DFT results

At the r2SCAN ΔSCF on r2SCAN+rVV10 geometries level, a surface Ti atom (bonded to 5 O, and to Cl of the adsorbate; 0.7 Å below the adsorbate-free surface's top heavy atom) beside reacted SiH2Cl2 (split into ClH2Si (on O and Ti) and Cl (on Ti)) on clean anatase TiO₂(101) (at a coverage of 0.86/nm²) (remark: its lab check passed, but had no case like this; other products may be lower; less sure for a transition metal in a compound) shows an initial-state contribution to the Ti 2p3/2 core-level shift relative to the substrate peak of 0.15 eV.